Simulation summary

Calculations on interstitial H near the interface of Si3N4 on the polar faces of GaN (in GaN, 3.7 Å from the Ga-face GaN(0001)/Si3N4 interface (no. 1), bonded to 1 N for q = +1 and 2 Ga for q = -1) with TASK (remark: one site in one model; a metastable level in HSE06; the H stays a proton, with its electrons on the stack's own atoms; the same calculation in HSE06 missed its lab check) yield an energy of the +1/0 transition level relative to the valence-band edge of GaN of 2.97 eV. Calculations on a Ga vacancy near the interface of Al2SiO5 on GaN(0001) (3.5 Å into the GaN from interface 1, the Ga face, (0001), of GaN against Al2SiO5, at a site bonded to 4 N) with DFT-HSE06 (remark: one site in one model; the defect moves or rebonds away from this site; includes a wider rearrangement of the stack; not converged with the cell's size; this method missed its lab check) yield an energy of the +3/+2 transition level relative to the valence-band edge of GaN of 1.59 eV, a CTL (+3/+2) depth below the GaN CBM of 1.62 eV, a +3/+2 trap level above the valence band edge of amorphous Al2SiO5 of 2.37 eV, a depth of the (+3/+2) defect level below the conduction band edge of amorphous Al2SiO5 of 3.35 eV, an energy of the +2/-2 transition level relative to the valence-band edge of GaN of 2.00 eV and a CTL (+2/-2) depth below the GaN CBM of 1.21 eV.